DFT (LDA) predicts that AlB2-type CrB2 in P6/mmm has a magnetization M of 0.23 μB per atom. DFT (LDA) gives BaSc₂FeO₆ in R-3 a magnetization M of 0.20 μB per atom.